## monoclinic zirconium oxide, vacancy-F pair (V$_\text{O}$–F$_\text{O}$), charge 0, spin 1/2, on the O site with 4 Zr at a mean 2.21 Å and the O site with 3 Zr at a mean 2.09 Å, about C1 symmetry, nucleus: Zr with 7 O at 2.04 to 2.29 Å, 5.81 Å from the atom with the most spin
HSE06 results
remark: not checked against measurements
⁹¹Zr quadrupole coupling constant C$_Q$: -24.1 MHz
EFG asymmetry parameter η: 0.12